Calculated properties

Formula & Symmetry & Theory & Electron effective mass [m_e] & experiment \\
\hline
BaSnO3 & P21/c & DFT-r2SCAN & 0.41 & BaSnO3 (Pm-3m): electron mass = 0.4 m_e (film, 298 K, from thermopower versus carrier density, La-doped, thermopower modulation) \\
Bi2MgO6 & P42/mnm & DFT-r2SCAN & 0.19 & - \\
C28H14F10N4 & P-1 & r2SCAN+rVV10 & 4.30 & - \\
SrIn2TiF8 & P2/m, monoclinic & r2SCAN+U+rVV10 & 3.50 & - \\
MnPSe3 & C2/m & r2SCAN+rVV10 & 1.00 & - \\
Ag2SO4 & Fd-3m & DFT-r2SCAN & 0.47 & - \\
Cu2O(SO4) & C2/m & DFT-r2SCAN & 13.00 & - \\
Cs2RbAlCl6 & Fm-3m, cubic & r2SCAN+rVV10 & 0.42 & - \\
BiCrCl6 & C2, monoclinic & r2SCAN+U+rVV10 & 9.20 & - \\
Sr4Se3S & P4/mmm, tetragonal & r2SCAN+rVV10 & 0.40 & - \\
Cu(AsF6)F & Imma, orthorhombic & DFT-r2SCAN & 9.50 & - \\
Sr2FeWO6 & P2_1/c, monoclinic & r2SCAN+U & 2.40 & - \\
C11H16O2 & P21 & r2SCAN+rVV10 & 6.20 & - \\
MnV5Cl12 & C2/m, monoclinic & r2SCAN+U+rVV10 & 5.30 & - \\
PtScTaO6 & P4_2nm, tetragonal & DFT-r2SCAN & 0.71 & - \\
In2WO4 & P-3m1 & r2SCAN+U & 1.70 & - \\
AcMgON & Pca2_1, orthorhombic & DFT-r2SCAN & 0.86 & - \\
Bi4(P2Se6)3 & P-1, triclinic & r2SCAN+rVV10 & 1.10 & - \\
MoO2Br2 & Cc, monoclinic & r2SCAN+rVV10 & 1.10 & - \\
Tl2SeCl2F4 & I4/mmm, tetragonal & DFT-r2SCAN & 0.95 & - \\
C8H13BaCoNO10 & P-1, triclinic & r2SCAN+U+rVV10 & 15.00 & - \\
Ca2VF8 & C2/m, monoclinic & r2SCAN+U & 21.00 & - \\
C12H10Mn2N4O10 & P2_1/c, monoclinic & r2SCAN+rVV10 & 16.00 & - \\
Sr2PtN2 & I4/mmm, tetragonal & DFT-r2SCAN & 1.80 & - \\